Simulation summary

crystal; space group; case; method; remark; result
non-crystalline In–Ga–Zn oxide with [In]:[Ga]:[Zn] = 4:1:1; -; "In atom (with a share of the trapped electrons; neighbours O at 2.11, 2.16, 2.36, 2.38 and 2.50 Å; nearest metal In at 2.90 Å; 2.1 Å from the defect) at an O vacancy (charge 0; the missing O was bonded to 3 In; nearest metals In at 1.7 Å, In at 2.1 Å, In at 2.5 Å, In at 3.1 Å and In at 3.1 Å)"; LAK ΔSCF on r²SCAN geometries; "not checked against measurements; a learned potential made the glass; it may ionize in a larger cell"; In 3d core-level binding energy shift relative to the In average in the defect-free film -0.25 eV
wurtzite Al0.86B0.14N(0001) film sandwiched between two Rh(111) electrodes under short-circuit boundary conditions; -; single-domain film of 8 cation layers, minority cations ordered in zigzag chains, sharp interfaces, fcc Rh electrodes strained to the film lattice; r²SCAN+rVV10; not checked against measurements; normalized out-of-plane polarization P/P_bulk in the middle of the film 98 %
commensurately grown Si0.75Ge0.25 on the (001) surface of silicon; -; "Ge atom (bonded to 4 Si at 2.39 to 2.42 Å; 3.8 Å from the defect's centre; 6.2 Å into the Si0.75Ge0.25 from the other interface) at a Ge vacancy (charge -1; spin moment 1 μB; 7.6 Å into the Si0.75Ge0.25 from the interface) in a stack"; HSE06; one small model of the interface; q_IAO(Ge) in the ground state -0.10 e
Ta2AlC; P63/mmc; Pt migration by the vacancy mechanism, on Al's site, paired with a vacancy of Al; PBEsol on r²SCAN geometries; not checked against measurements; binding energy of the solute–vacancy pair (positive values mean binding) -0.12 eV
bare GaAs(110); -; "etch step (*As)2(*AsH)GaF → the surface without it + GaF(g) (GaF leaving; once the site has reacted with 1 HF), 1.35 nm² cell"; r²SCAN+rVV10; "not checked against measurements; it's only for a move to another site"; energy change to the adsorbed products prior to desorption 1.69 eV
baddeleyite-type hafnia; -; substitutional sulfur impurity at the oxygen site adjacent to a substitutional zirconium impurity at the hafnium site, charge -1, spin 1/2, on the O site with 3 Hf at a mean 2.08 Å, about C1 symmetry, nucleus: Zr with 6 O at 2.18 to 2.28 Å and 1 S at 2.40 Å, part of the defect and with the most spin; r²SCAN on HSE06 geometries; -; spin density integrated over the atom's Voronoi cell 0.431 electrons
CH3CH2NHCH3(a) → CH3CHNHCH3(a) + H(a) on CoSi2(110)-Co/Si; -; -; optB88-vdW//rev-vdW-DF2; the same calculation in rev-vdW-DF2 missed its lab check; "intrinsic activation energy of the surface step, from the adsorbed reactant 1.03 eV; TS energy vs. gas-phase reactant -0.27 eV"
non-crystalline In–Ga–Zn oxide with [In]:[Ga]:[Zn] = 1:1:4; -; "O atom (bonded to 2 In, 1 Ga and 1 Zn; 3.93 Å from the defect) at an O vacancy holding one H (charge -1; as H on metal; the missing O was bonded to 1 In and 2 Zn; nearest metals Zn at 1.6 Å, Zn at 1.8 Å, In at 1.8 Å, Zn at 2.8 Å and In at 2.9 Å)"; r2SCAN; "such values missed their lab check; a learned potential made the glass; metals trap two of the electrons, and in HSE06 such forms are almost never as stable as charge +1"; "oxygen-17 quadrupolar coupling C_Q -2.41 MHz; quadrupole asymmetry parameter η 0.53"
AlMo3; Pm-3n; He at a vacancy trap on the Mo sublattice, He coordinated by 10 Mo and 4 Al; r²SCAN+rVV10 on rescaled r²SCAN geometries; not checked against measurements; "vacancy trapping energy of interstitial helium neglecting zero-point energy (positive when trapping is favorable) 3.62 eV; E_b(He–vacancy) for interstitial He (positive = bound, incl. r²SCAN ZPE) 3.63 eV"
4H-silicon carbide; P63mc; substitutional scandium impurity at the silicon site adjacent to the fluorine interstitial, 4H polytype, charge -1, spin 1/2, on the quasi-cubic site of Si, about C1 symmetry, nucleus: F with 3 Si at 1.88 to 2.14 Å and 1 Sc at 2.11 Å, part of the defect, 2.21 Å from the atom with the most spin; r²SCAN on HSE06 geometries; "this charge is never the stable one; in a test radical the isotropic part was over 25% off the all-electron value"; "¹⁹F isotropic hfc constant 48.2 MHz; ¹⁹F dipolar hyperfine coupling T (A∥ = A_iso + 2T) 39.6 MHz"
dissociation of adsorbed HI into adsorbed H and I on Ir(111) with 7.8 preadsorbed CO per nm²; -; periodic surface cell of 1.03 square nanometres; optB88-vdW//rev-vdW-DF2; "not checked against measurements; the layer rearranges into a higher form than its reference, and a lower one may exist; an adsorbed state may be short-lived"; reaction energy with each species adsorbed separately -1.56 eV
bare amorphous Al2O3; -; C atom (bonded to 2 H, C and Zn, and to Al of the surface) of intact adsorbed ZnEt2, coverage 0.90 per nm²; r²SCAN+rVV10; "one small patch, and a learned potential made the glass; at best metastable, as a reacted form is lower; a bond of the surface opens"; "min. C-H bond distance 1.10 Å; length of the longest carbon–hydrogen bond 1.11 Å; bond distance R(C–C) 1.54 Å; C–Zn bond length 2.16 Å; adsorbate–substrate bond distance d(C–Al) 2.09 Å; vertical position with respect to the top non-H surface atom prior to adsorption 1.8 Å"
SiO2(101) (α-cristobalite, 4.9 single silanols/nm²); -; "reaction O-Al(acac)2* + H2O + H2O → O-Al(OH)(acac)* + Hacac + H2O (co-reactant's ligand exchange; following O-H* + Al(acac)3 → O-Al(acac)2* + Hacac; the grafted Al is bonded to one O of the surface), computational cell spanning 1.63 nm^2"; r²SCAN+rVV10; -; "computed initial band gap E_g of the thin slab with its surface states 3.44 eV; computed post-reaction bandgap of the thin slab with surface states included and any volatile product desorbed 3.87 eV"
beta-silicon nitride; -; substitutional hafnium impurity at the silicon site adjacent to a missing nitrogen atom, charge state +3, at the N site with 3 Si neighbors at 1.73 Å; r2SCAN; such values missed their lab check; "N 1s E_B(defective) − E_B(pristine) in the initial-state picture for an atom 2.3 Å from the defect centre 1.12 eV; initial-state N 1s core-level binding-energy shift relative to the perfect crystal, averaged over 2 atoms 2.4 Å from the defect center 1.12 eV; initial-state N 1s core-level binding energy shift relative to the pristine crystal, averaged over 2 atoms at 2.7 Å from the defect center (lower value of 2 inequivalent site types at that distance) 2.10 eV; initial-state chemical shift of the nitrogen 1s binding energy, referenced to the perfect lattice, for the atom with the higher value of 2 distinct kinds lying 2.7 Å from the centre of the defect 2.74 eV; initial-state N 1s core-level binding-energy shift relative to the perfect crystal, averaged over 2 atoms 3.2 Å from the defect center 1.90 eV; initial-state N 1s core-level binding-energy shift relative to the perfect crystal, averaged over 2 atoms 3.4 Å from the defect center 1.90 eV"
diamond cubic silicon; -; fluorine interstitial adjacent to the oxygen interstitial, M_tot = 0 μ_B at q = +1, M_tot = 1 μ_B at q = 0; HISS; "one charge is never the lowest (negative U); such values missed their lab check"; "relaxation energy in charge state +1, from the equilibrium geometry of charge state 0 0.62 eV; mean number of phonons emitted (Huang–Rhys factor) on relaxing in charge state +1 from the charge 0 geometry 15; effective mode energy in charge state +1, one-dimensional +1/0 configuration coordinate 43 meV; effective mode energy in charge state 0, one-dimensional +1/0 configuration coordinate 22 meV; emission FWHM at 0 K for hole capture in charge state 0 0.22 eV"
TaN(001)–amorphous Al2O3–TaN(001) junction with O added at an areal density of 4.8 nm⁻²; -; "N atom (bonded to 4 Ta at 2.03 to 2.38 Å and 1 La at 2.51 Å; bonded to the added La; in the electrode's outer plane) at La on Ta's site (0.8 Å outside the electrode's outer plane) in a stack"; PBEsol ΔSCF on r²SCAN geometries; "atoms' shifts narrowly missed their lab check; one small model of the interface; the stack has a lower, rebuilt form; includes a wider rearrangement of the stack; atoms move off their sites"; "N 1s core-electron binding energy (CEBE) from the Fermi level, with one-line calibration to experiment 397.21 eV; N 1s XPS chemical shift from the mean line of the electrode interior in the defect-free stack -1.21 eV; initial-state term of the N 1s XPS chemical shift, measured from the mean peak position within the electrode of the model without the defect -1.23 eV; ΔE_B(N 1s), final-state component, with zero at the mean line inside the electrode of the defect-free stack 0.02 eV"
short-circuited metal-ferroelectric-metal capacitor with (001)-oriented Pca21 Hf0.5Zr0.5O2 and RuAl(110) electrodes; -; 8 cation planes thick, ordered alloy, CsCl-type RuAl strained to fit the film, abrupt single-domain model, polarization counted from cubic fluorite, with 1/2 O removed and 1/2 F added for each outermost cation at its top interface, polarized away from the top interface; PBEsol on r²SCAN+rVV10 geometries; the same calculation in HSE06 missed its lab check; "electron Schottky barrier height with polarization pointing away from the interface 1.29 eV; electron injection barrier at the electrode to which the polarization points 1.45 eV; p-type Schottky barrier with polarisation pointing away from the interface 2.76 eV; hole Schottky barrier height with polarization pointing toward the interface 2.59 eV"
wurtzite GaN; P63mc; F on N's site next to interstitial H, net spin 0 μB at charge +3 and 1 μB at charge +2; HISS; "one charge is never the lowest (negative U); the pair isn't bound at some charges; such values missed their lab check"; "vertical photoionization energy for electron emission from charge state +2 2.36 eV; vertical photoluminescence energy for hole capture at charge +2 1.70 eV"
gaseous InHI2; -; name: hydridodiiodoindium; binary-encounter-Bethe (BEB) theory on Hartree-Fock orbitals with an ωB97M-V threshold; this method missed its lab check; total electron-impact ionization cross section at the peak 14.5 Å²
the reaction cyclo[C(CH)CHCHCHCH]* → cyclo[CCHCHCHCH]* + CH* on Si-terminated HfSi(210) (axes b < c < a); -; -; harmonic transition-state theory on r²SCAN+rVV10//rev-vdW-DF2; the same calculation in rev-vdW-DF2 missed its lab check on barriers; "decadic logarithm of the forward rate coefficient in s⁻¹ at 200 °C -3.0; decadic logarithm of the forward rate coefficient in s⁻¹ at 300 °C -0.1; decadic logarithm of the forward rate coefficient in s⁻¹ at 400 °C 1.9; log10(k_rev/s⁻¹) at 300 °C, per site at unit coverages -3.9"
P vacancy near the interface of HfO2 on InP(001) with In surface termination; -; 4.9 Å into the InP from interface 2, the lower cation-terminated (001) face of InP against HfO2, at a site bonded to 4 In; HISS; "one site in one model; the same calculation in HSE06 missed its lab check"; "effective correlation energy U (negative for negative-U behavior), charge state 0 -0.34 eV; effective correlation energy U (negative for negative-U behavior), charge state -1 0.99 eV"
SiH4 adsorbed on Si-terminated tetragonal WSi2(112) precovered with 7.2 Si per nm²; -; 1.24 nm² cell; rev-vdW-DF2; this method missed its lab check on clean surfaces; "surface binding energy of the adsorbate, E_b (negative if bound) -0.29 eV; ΔE_ads relative to the clean surface (positive = weaker adsorption) -0.06 eV"
amorphous GaZnO_x (Ga/Zn = 1/1); -; "O atom (bonded to 3 Ga; 2.63 Å from the defect) at interstitial H (charge -1; as H on metal; nearest metals Ga at 1.5 Å, Zn at 2.1 Å, Ga at 2.7 Å, Zn at 2.9 Å and Ga at 3.1 Å)"; r2SCAN; "such values missed their lab check; a learned potential made the glass; usually not the lowest form at this charge"; "oxygen-17 quadrupolar coupling C_Q 5.02 MHz; quadrupole asymmetry parameter η 0.53"
first transition state in the aqueous cleavage of the Si-H bond of Si(SiH3)F2-H (a cluster model of silicon) by water (helped by NH3); -; "3 further explicit waters, etchant at 1 mol/L, associative path; at this point: Si-O forms and 2 H transfers"; B3LYP-D4/C-PCM; -; "Si–H distance to the leaving group 1.477 Å; magnitude of the imaginary wavenumber 595 cm⁻¹; internuclear distance of the nascent Si–O bond 1.942 Å; bond angle between the attacking and departing groups 84 °"
amorphous GaZnO_x (Ga/Zn = 5/1); -; "O atom (of a hydroxyl; neighbours Ga at 1.90 Å (which has 4 O), Zn at 1.97 Å (4 O); H at 1.032 Å; 1.03 Å from the defect) at interstitial H (charge +1; as a hydroxyl; nearest metals Ga at 2.3 Å, Zn at 2.3 Å, Ga at 2.7 Å, Ga at 3.0 Å and Ga at 3.6 Å), convolved with a 1 eV broadening function, energies calibrated on the observed peak of ZnO"; LAK with a full core hole on r²SCAN geometries; "such values missed their lab check; a learned potential made the glass"; "photon energy at which the O K-edge absorption cross section first reaches 0.25 Mb 533.38 eV; centre of gravity of the oxygen K-edge X-ray absorption spectrum over 528–548 eV 539.70 eV; X-ray absorption peak energy E_p (O K edge, 1st of 4 peaks) 535.3 eV; O K-edge absorption peak energy (2nd of 4 peaks) 537.9 eV; O K-edge XANES peak position (peak 3 of 4) 540.4 eV; location of the 4th of 4 maxima in the O K-edge absorption cross-section 546.3 eV"
clean (110) surface of InAs; -; "reaction SbH3(g) → SbH2* + H* (dissociative adsorption; SbH2 goes to the In atom and H to the As atom) at two bonded surface atoms (bare In and bare As), 1.57 nm² simulation cell"; ωB97M-V//r²SCAN+rVV10; not checked against measurements; "adsorption energy of the reactant before it reacts (negative values mean binding) -0.65 eV; energy of the product relative to the separated reactants -0.62 eV; E(product, best site found) − E(separated reactants) -0.99 eV"
gaseous trifluoroiodomethane (CF3I); -; C atom (bonded to 3 F and I), isolated molecule; all-electron r²SCAN ΔSCF on r²SCAN+rVV10 geometries; -; C 1s binding energy shift relative to C bonded to 4 H in gas-phase CH4 8.14 eV
SiCl3OCH3* scission to SiCl2OCH3* + Cl* on Si-terminated ZrSi2 (021) (axis convention c < a < b); -; -; r²SCAN+rVV10//rev-vdW-DF2; "not checked against measurements; an adsorbed state has a lower form, perhaps behind a barrier"; reaction energy with each species adsorbed separately -1.98 eV
grain-boundary diffusion of S along the Σ11 (332)[1-10] symmetric tilt boundary of fcc Cu; -; -; PBEsol; the same calculation in r2SCAN missed its lab check; ΔE for moving the solute from its most stable bulk Cu site to the segregation site (negative = downhill) -0.63 eV
amorphous HfO2 on amorphous SiO2; -; "Hf atom (bonded to 5 O at 1.99 to 2.15 Å; 4.9 Å from the defect's centre; 0.8 Å into the amorphous HfO2 from the interface) at interstitial O (charge 0; 0.3 Å into the amorphous HfO2 from the interface) in a stack"; HSE06 ΔSCF; "atoms' shifts narrowly missed their lab check; one small model of the interface; a lower structure may be missing; the frozen core made Hf's shifts 21% too large in test molecules"; E_B(Hf 4f, with defect) − E_B(Hf 4f, same atom without defect) 0.01 eV
H3PO4-mediated aqueous cleavage of the Si-O bond of SiF-O at one corner of the Si6O9 triangular-prism cluster, on its lateral edge, with H at the remaining corners (SiO2 model); -; 3 additional explicit H₂O, etchant at 1 mol L⁻¹, alternative pathway (associative) rather than the lowest found; ωB97M-V/C-PCM//B3LYP-D4; this method missed its lab check; ΔG‡ at 25 °C (maximum rise in G from the reactants or any prior minimum) 84.2 kJ mol⁻¹
pristine Ru(0001); -; "band of the rock of CH3 bonded to three Ru (mixed with the torsion of CH3 bonded to three Ru; the higher in wavenumber of 2 such; one mode per cell) at the reacting site after the step SiMe3* → SiMe2* + Me* (earlier: SiMe3(NMe2) dissociates at its bond to NMe2), slab model with a cell area of 1.0 nm²"; r²SCAN+rVV10; "such values missed their lab check in r2SCAN+rVV10; the product may have lower forms"; harm. freq. 486 cm⁻¹